Simulation summary

## Sr2Mg(BO3)2 (C2/m), holes in the valence band
r²SCAN + SOC results
highest power factor over relaxation time (300 K): 14 ×10¹⁰ W/(m K² s)
highest power factor over relaxation time (600 K): 32 ×10¹⁰ W/(m K² s)
highest power factor over relaxation time (900 K): 43 ×10¹⁰ W/(m K² s)

## SrPtSi (P213), conduction electrons
r²SCAN + SOC results
remark: The undoped crystal's own electrons and holes change the coefficient by 10 μV/K or more up to 10²¹ per cm³ at 300 K, up to 10²¹ at 600 K and up to 10²¹ at 900 K, and the second set's often at heavier doping and lower temperature too. Those values, of which some even have their sign reversed, hang on the overlap, and on giving electrons and holes the same relaxation time. HSE06 gives these bands no gap
Seebeck coefficient at 300 K (doping 1e+18 per cm³): 7 μV/K
Seebeck coefficient at 300 K (doping 1e+19 per cm³): 7 μV/K
Seebeck coefficient at 300 K (doping 1e+20 per cm³): 7 μV/K
Seebeck coefficient at 300 K (doping 1e+21 per cm³): 6 μV/K

## CsMnAs (P4/nmm)
r²SCAN+rVV10 and HSE06 results
electronic permittivity: 7.07
ionic permittivity: 3.25
refractive index: 2.66
birefringence: 0.405
reflectance below the gap: 0.206
electronic polarisability: 13.5 Å³ per formula unit

## LaNi2As2 (I4/mmm)
r2SCAN meta-GGA results
volume: 17.3 Å³ per atom

## triclinic magnesium pyroborate
r2SCAN meta-GGA results
mean on site force constant (Mg): 174 N/m
mean on site force constant (B): 643 N/m
mean on site force constant (O): 374 N/m

## spinel MnSc2Se4, at 600 K
r2SCAN meta-GGA results
lattice thermal conductivity: 2.9 W/(m K)
isotopically pure lattice thermal conductivity: 2.9 W/(m K)
lattice thermal conductivity in 100 nm grains: 1.9 W/(m K)
lattice thermal diffusivity: 1.7 mm²/s
isochoric heat capacity: 1.66 MJ/(m³ K)
heat capacity weighted anharmonic linewidth percent of frequency: 3.0

## BaTe3O8 (C2/c), holes
HSE06 + SOC results
Seebeck coefficient at 600 K (doping 1e+18 per cm³): 734 μV/K
Seebeck coefficient at 600 K (doping 1e+19 per cm³): 536 μV/K
Seebeck coefficient at 600 K (doping 1e+20 per cm³): 338 μV/K
Seebeck coefficient at 600 K (doping 1e+21 per cm³): 143 μV/K

## olivine iron germanium sulfide, at 300 K
r2SCAN meta-GGA results
frequency below which heat is carried (50%): 48 cm-1
frequency below which heat is carried (90%): 113 cm-1

## CrVO5 (Pnma)
r²SCAN+U results
mean on site force constant (Cr): 949 N/m
mean on site force constant (V): 408 N/m
mean on site force constant (O): 262 N/m

## CrGa4 (Im-3m)
r2SCAN meta-GGA results
remark: without LO-TO splitting
top optical phonon: 341 cm⁻¹

## Ru7IrO16 (Immm), at 300 K
r2SCAN meta-GGA results
median free path (heat carriers): 190 nm
median speed (heat carriers): 4.0 km/s
median lifetime (heat carriers): 40 ps

## KAgSe (P4/nmm)
r²SCAN + SOC results
remark: The undoped crystal's own electrons and holes change the coefficient by 10 μV/K or more up to 10¹⁸ per cm³ at 900 K, and the second set's often at heavier doping and lower temperature too. Those values hang on the gap, and on giving electrons and holes the same relaxation time. r2SCAN usually makes a gap too narrow. HSE06 gives these bands a gap of 1.34 eV
undoped conductivity over relaxation time (600 K): 0.00085 ×10¹⁸ per Ω m s
undoped conductivity over relaxation time (900 K): 0.028 ×10¹⁸ per Ω m s